First-principles data

At the HSE06 with spin–orbit coupling level, electrons as charge carriers in triclinic C12H10Cl2HgN2O4 (P-1, #2) (remark: The electrons are so heavy that they may hop rather than move in bands, which the calculation assumes) shows a Seebeck coefficient at 600 K and a carrier concentration of 1e+18 cm⁻³ of -722 μV/K, a Seebeck coefficient at 600 K and a carrier concentration of 1e+19 cm⁻³ of -524 μV/K, a Seebeck coefficient at 600 K and a carrier concentration of 1e+20 cm⁻³ of -326 μV/K and a Seebeck coefficient at 600 K and a carrier concentration of 1e+21 cm⁻³ of -141 μV/K.

At the HSE06 with spin–orbit coupling level, holes in Ba2TiO4 (I4/mmm) shows a Seebeck coefficient at 600 K and a carrier concentration of 1e+18 cm⁻³ of 746 μV/K, a Seebeck coefficient at 600 K and a carrier concentration of 1e+19 cm⁻³ of 548 μV/K, a Seebeck coefficient at 600 K and a carrier concentration of 1e+20 cm⁻³ of 351 μV/K and a Seebeck coefficient at 600 K and a carrier concentration of 1e+21 cm⁻³ of 167 μV/K.

According to HSE06 with spin–orbit coupling, p-type carriers in antiperovskite Sr3PbO has a Seebeck coefficient at 600 K and a carrier concentration of 1e+18 cm⁻³ of 53 μV/K, a Seebeck coefficient at 600 K and a carrier concentration of 1e+19 cm⁻³ of 105 μV/K and a Seebeck coefficient at 600 K and a carrier concentration of 1e+20 cm⁻³ of 71 μV/K.

At the r2SCAN with spin–orbit coupling level, p-type carriers in orthorhombic Cu2CdSnTe2S2 (Fmm2, #42) (remark: The undoped crystal's own electrons and holes change the coefficient by 10 μV/K or more up to 10¹⁹ per cm³ at 300 K, up to 10²⁰ at 600 K and up to 10²⁰ at 900 K, and the second set's often at heavier doping and lower temperature too. Those values, of which some even have their sign reversed, hang on the gap, and on giving electrons and holes the same relaxation time. r2SCAN usually makes a gap too narrow. HSE06 gives these bands a gap of 0.53 eV) shows a Seebeck coefficient at 600 K and a carrier concentration of 1e+18 cm⁻³ of -55 μV/K, a Seebeck coefficient at 600 K and a carrier concentration of 1e+19 cm⁻³ of 22 μV/K, a Seebeck coefficient at 600 K and a carrier concentration of 1e+20 cm⁻³ of 200 μV/K and a Seebeck coefficient at 600 K and a carrier concentration of 1e+21 cm⁻³ of 107 μV/K.

According to HSE06 with spin–orbit coupling, electrons as charge carriers in 2H-InAs has a Seebeck coefficient at 600 K and a carrier concentration of 1e+18 cm⁻³ of -170 μV/K and a Seebeck coefficient at 600 K and a carrier concentration of 1e+19 cm⁻³ of -65 μV/K.

According to r2SCAN with spin–orbit coupling, electrons in HfZr2Ni3PdAs4 (Pm) (remark: The undoped crystal's own electrons and holes change the coefficient by 10 μV/K or more up to 10²¹ per cm³ at 300 K, up to 10²¹ at 600 K and up to 10²¹ at 900 K, and the second set's often at heavier doping and lower temperature too. Those values hang on the overlap, and on giving electrons and holes the same relaxation time. r2SCAN can close a real gap. HSE06 gives these bands no gap) has a Seebeck coefficient at 600 K and a carrier concentration of 1e+18 cm⁻³ of -9 μV/K, a Seebeck coefficient at 600 K and a carrier concentration of 1e+19 cm⁻³ of -10 μV/K, a Seebeck coefficient at 600 K and a carrier concentration of 1e+20 cm⁻³ of -13 μV/K and a Seebeck coefficient at 600 K and a carrier concentration of 1e+21 cm⁻³ of -40 μV/K.

At the HSE06 with spin–orbit coupling level, electrons as charge carriers in rhombohedral In2S3 (R-3c, #167) shows a Seebeck coefficient at 600 K and a carrier concentration of 1e+18 cm⁻³ of -302 μV/K and a Seebeck coefficient at 600 K and a carrier concentration of 1e+19 cm⁻³ of -129 μV/K.

According to HSE06 with spin–orbit coupling, electrons as charge carriers in strontium fluorapatite (Sr5(PO4)3F) has a Seebeck coefficient at 600 K and a carrier concentration of 1e+18 cm⁻³ of -488 μV/K, a Seebeck coefficient at 600 K and a carrier concentration of 1e+19 cm⁻³ of -292 μV/K and a Seebeck coefficient at 600 K and a carrier concentration of 1e+20 cm⁻³ of -120 μV/K.

According to r2SCAN with spin–orbit coupling, p-type carriers in trigonal CaInAlF6 (P312, #149) has a Seebeck coefficient at 600 K and a carrier concentration of 1e+18 cm⁻³ of 751 μV/K, a Seebeck coefficient at 600 K and a carrier concentration of 1e+19 cm⁻³ of 553 μV/K, a Seebeck coefficient at 600 K and a carrier concentration of 1e+20 cm⁻³ of 357 μV/K and a Seebeck coefficient at 600 K and a carrier concentration of 1e+21 cm⁻³ of 172 μV/K.

At the HSE06 with spin–orbit coupling level, p-type carriers in cubic perovskite KCaCl3 shows a Seebeck coefficient at 600 K and a carrier concentration of 1e+18 cm⁻³ of 796 μV/K, a Seebeck coefficient at 600 K and a carrier concentration of 1e+19 cm⁻³ of 598 μV/K, a Seebeck coefficient at 600 K and a carrier concentration of 1e+20 cm⁻³ of 400 μV/K and a Seebeck coefficient at 600 K and a carrier concentration of 1e+21 cm⁻³ of 204 μV/K.

At the HSE06 with spin–orbit coupling level, electrons as charge carriers in monoclinic Al2Si2O7 (C2/c, #15) shows a Seebeck coefficient at 600 K and a carrier concentration of 1e+18 cm⁻³ of -476 μV/K, a Seebeck coefficient at 600 K and a carrier concentration of 1e+19 cm⁻³ of -281 μV/K and a Seebeck coefficient at 600 K and a carrier concentration of 1e+20 cm⁻³ of -111 μV/K.

At the r2SCAN with spin–orbit coupling level, p-type carriers in orthorhombic WO2F2 (Pmc2_1, #26) shows a Seebeck coefficient at 600 K and a carrier concentration of 1e+18 cm⁻³ of 686 μV/K, a Seebeck coefficient at 600 K and a carrier concentration of 1e+19 cm⁻³ of 488 μV/K, a Seebeck coefficient at 600 K and a carrier concentration of 1e+20 cm⁻³ of 290 μV/K and a Seebeck coefficient at 600 K and a carrier concentration of 1e+21 cm⁻³ of 97 μV/K.

At the HSE06 with spin–orbit coupling level, electrons as charge carriers in orthorhombic Ca2Sb2O7 (Imma, #74) shows a Seebeck coefficient at 600 K and a carrier concentration of 1e+18 cm⁻³ of -445 μV/K, a Seebeck coefficient at 600 K and a carrier concentration of 1e+19 cm⁻³ of -251 μV/K and a Seebeck coefficient at 600 K and a carrier concentration of 1e+20 cm⁻³ of -92 μV/K.

At the HSE06 with spin–orbit coupling level, holes in SrCuSb (P63/mmc) shows a Seebeck coefficient at 600 K and a carrier concentration of 1e+18 cm⁻³ of 113 μV/K, a Seebeck coefficient at 600 K and a carrier concentration of 1e+19 cm⁻³ of 149 μV/K and a Seebeck coefficient at 600 K and a carrier concentration of 1e+20 cm⁻³ of 75 μV/K.

At the HSE06 with spin–orbit coupling level, p-type carriers in rhombohedral MgSe (R3m, #160) shows a Seebeck coefficient at 600 K and a carrier concentration of 1e+18 cm⁻³ of 675 μV/K, a Seebeck coefficient at 600 K and a carrier concentration of 1e+19 cm⁻³ of 477 μV/K, a Seebeck coefficient at 600 K and a carrier concentration of 1e+20 cm⁻³ of 282 μV/K and a Seebeck coefficient at 600 K and a carrier concentration of 1e+21 cm⁻³ of 111 μV/K.

At the r2SCAN with spin–orbit coupling level, electrons as charge carriers in rhombohedral ZrSe2 (R-3m, #166) (remark: The undoped crystal's own electrons and holes change the coefficient by 10 μV/K or more up to 10¹⁹ per cm³ at 600 K and up to 10¹⁹ at 900 K, and the second set's often at heavier doping and lower temperature too. Those values hang on the gap, and on giving electrons and holes the same relaxation time. r2SCAN usually makes a gap too narrow. HSE06 gives these bands a gap of 0.71 eV) shows a Seebeck coefficient at 600 K and a carrier concentration of 1e+18 cm⁻³ of -206 μV/K, a Seebeck coefficient at 600 K and a carrier concentration of 1e+19 cm⁻³ of -409 μV/K, a Seebeck coefficient at 600 K and a carrier concentration of 1e+20 cm⁻³ of -236 μV/K and a Seebeck coefficient at 600 K and a carrier concentration of 1e+21 cm⁻³ of -88 μV/K.